{"formula": "CsCr5Se8", "sg": "C2/m", "xc": "r²SCAN fit to orders, mean field", "Curie temperature T_C in the mean-field approximation (energy-mapping method) [K]": 309}